Computed values

At the r2SCAN level, Cl on O's site next to Mg on Zr's site in monoclinic ZrO2 in P21/c (charge -1, on the O site with 3 Zr at 2.05 to 2.16 Å) (remark: such values missed their lab check, which had only other elements) shows a Zr 3d binding energy shift from the defect-free crystal in the initial-state approximation, for one atom 3.2 Å from the defect centre (lower value of 2 site types at this distance) of -0.31 eV, an initial-state chemical shift of the zirconium 3d binding energy, referenced to the perfect lattice, for the atom with the higher value of 2 distinct kinds lying 3.2 Å from the centre of the defect of -0.12 eV, a defect-induced change in the 3d binding energy of one zirconium atom 3.5 Å from the center of the defect (initial-state model, relative to the perfect crystal) of -0.06 eV, a defect-induced change in the 3d binding energy of one zirconium atom 4.0 Å from the center of the defect (initial-state model, relative to the perfect crystal) of -0.37 eV and a defect-induced change in the 3d binding energy of one zirconium atom 4.2 Å from the center of the defect (initial-state model, relative to the perfect crystal) of -0.28 eV.